{"compound": "one nitrogen atom introduced into the amorphous Mo2C structure", "system": "mean over cells", "method": "r2SCAN", "remark": "not checked against measurements; a saddle's energy may be too low, if the glass itself settled; a cell of the glass isn't fully settled; the settled glass's own saddles weren't calculated, which makes the barrier unsure; a learned potential made the glass", "ZPE contribution to the permeation activation energy, referenced to N2 molecules in the gas phase [eV]": 0.01}